Calculations on [Fe(C₆H₁₂NO₄)(H₂O)₂]²⁺ dissolved in water (distorted octahedral, sextet, ligand bound by 2 alcohol OH, 1 amine N and 1 carboxyl O, protonated at coordinated alcohol O ×2; ligand, in any protonation state: bicinate) with B3LYP-D4/C-PCM with no outer waters yield a d(Fe–O_carboxyl) of 1.930 Å, a bond length from Fe to the ligand's alcohol OH of 2.072 Å, an iron–amine nitrogen bond length of 2.204 Å, a minimum Fe–O(H2O) bond distance of 2.040 Å and a longest Fe–water bond distance of 2.069 Å.